Computed values

compound & case & functional & remark & 0/-1 trap level above the valence band edge of amorphous La$_2$O$_3$ [eV] & -1/-2 trap level above the valence band edge of amorphous La$_2$O$_3$ [eV] \\
\hline
an O vacancy near the interface of amorphous La2O3 on amorphous SiO2 & 4.6 Å into the amorphous SiO2 from interface 2, at a site bonded to 2 Si & HISS & one site in one model; a metastable level in HSE06; the same calculation in HSE06 missed its lab check & 5.24 & 5.09 \\